Simulation summary

We ran vdW-DF-cx on the gallium selenide Ga2Se5 (I4/m) and found that its formation energy from the elements is -0.4 eV per atom. We ran r2SCAN meta-GGA on the rhodium palladium indium germanide Rh2PdIn3Ge4 (I4/mmm) and found that its formation energy from the elements is -0.4 eV per atom. We ran HSEsol on the silver gold iodide AgAu4I5 (C2221) and found that its formation energy from the elements is -0.1 eV per atom. When ZrTeSe (P3m1) is calculated with r2SCAN+D4, the formation energy from the elements is -1.3 eV per atom. When the gallium vanadium oxide GaVO3 (R-3) is calculated with r2SCAN+U, the formation energy from the elements is -2.3 eV per atom. When LiBe5(NO2)F12 (P1) is calculated with r2SCAN+rVV10, the formation energy from the elements is -2.9 eV per atom. We ran r2SCAN meta-GGA on the tungsten iron boride W4FeB4 (Immm) and found that its formation energy from the elements is -0.3 eV per atom. We ran r2SCAN+rVV10 on the cesium gallium antimonide Cs3Ga2Sb3 (P-62m) and found that its formation energy from the elements is -0.5 eV per atom. We ran r2SCAN+rVV10 on the lead selenide PbSe2 (Pa-3) and found that its formation energy from the elements is -0.4 eV per atom. When the yttrium copper oxide YCuO2 (P2/c) is calculated with r2SCAN meta-GGA, the formation energy from the elements is -2.6 eV per atom. When AlSi3O2N4H (Amm2) is calculated with r2SCAN meta-GGA, the formation energy from the elements is -1.6 eV per atom. When tI-Na2ZnSn5 is calculated with r2SCAN meta-GGA, the formation energy from the elements is -0.2 eV per atom. When the manganese nickel arsenide MnNiAs (F-43m) is calculated with r2SCAN meta-GGA, the formation energy from the elements is -0.4 eV per atom. We ran r2SCAN meta-GGA on Ru2SiS4 (Fd-3m) and found that its formation energy from the elements is -0.4 eV per atom. We ran r2SCAN+rVV10 on ScSbTe (P4/nmm) and found that its formation energy from the elements is -1.0 eV per atom. When Mg5HgS6 (C2/c) is calculated with r2SCAN meta-GGA, the formation energy from the elements is -1.4 eV per atom. We ran r2SCAN meta-GGA on intermetallic Sc2IrAl (Fm-3m) and found that its formation energy from the elements is -0.8 eV per atom. When the ruthenium silicide Ru5Si3 (P4/mmm) is calculated with r2SCAN meta-GGA, the formation energy from the elements is -0.4 eV per atom. We ran r2SCAN+rVV10 on Hf3AsSe2 (P-62m) and found that its formation energy from the elements is -1.3 eV per atom. When K2Na2LiIn5O10 (R-3m) is calculated with r2SCAN meta-GGA, the formation energy from the elements is -1.9 eV per atom. We ran DFT-LDA on LaTiN2 (P4/nmm) and found that its formation energy from the elements is -1.8 eV per atom. We ran r2SCAN meta-GGA on AlGe2Si2As (P3m1) and found that its formation energy from the elements is -0.2 eV per atom. When the sodium palladium hydride Na2PdH4 (I4/mmm) is calculated with r2SCAN meta-GGA, the formation energy from the elements is -0.3 eV per atom. We ran r2SCAN+rVV10 on fully lithiated graphite (LiC6) and found that its formation energy from the elements is 0.0 eV per atom. We ran r2SCAN meta-GGA on Li5Sc4NbRh4HgSn5 (I-4) and found that its formation energy from the elements is -0.7 eV per atom. When half-Heusler LuNiBi (F-43m) is calculated with r2SCAN meta-GGA, the formation energy from the elements is -0.7 eV per atom. We ran r2SCAN meta-GGA on Co2Pt (Pnma) and found that its formation energy from the elements is -0.1 eV per atom. We ran GGA-PBEsol on intermetallic Cs7Ag3 (P-3m1) and found that its formation energy from the elements is 0.1 eV per atom. We ran r2SCAN meta-GGA on intermetallic ZrAuIn (F-43m) and found that its formation energy from the elements is -0.6 eV per atom. When Cs4Cd2GeSiTe8 (P-42m) is calculated with r2SCAN+rVV10, the formation energy from the elements is -0.8 eV per atom. We ran r2SCAN+U on Mn5Ge3O12 (I41/a) and found that its formation energy from the elements is -2.0 eV per atom. We ran GGA-PBEsol on Zr5MoN (Fd-3m) and found that its formation energy from the elements is -0.5 eV per atom.